Calculated properties

a free-standing (101) film of 6 cation layers cut from tetragonal (P42/nmc) HfO2, indexed on a 3.6 × 3.6 × 5.2 Å cell, bare, doped with 1 La for Hf and 1 interstitial H per 45 Å² cell, dopants in the second cation layer by r2SCAN on r2SCAN+rVV10 geometries (remark: the same calculation in r2SCAN+rVV10 missed its lab check; the doped film is only metastable; the doped film is only metastable with the dopants in the middle) => segregation energy relative to the film center (negative if favorable) -0.873 eV per La
unsupported (101) nanosheet comprising 6 cationic layers of t-Hf0.5Zr0.5O2 (P42/nmc), indexed on a 3.6 × 3.6 × 5.2 Å cell, Hf and Zr in alternate planes, bare, doped with 2 La for Hf and 1 O vacancy per 45 Å² cell, dopants in the outermost cation layer by r2SCAN+rVV10 (remark: this method missed its lab check; the doped film is only metastable; includes the doped film's leaving its phase with the dopants in the middle) => segregation energy relative to the film center (negative if favorable) -0.756 eV per La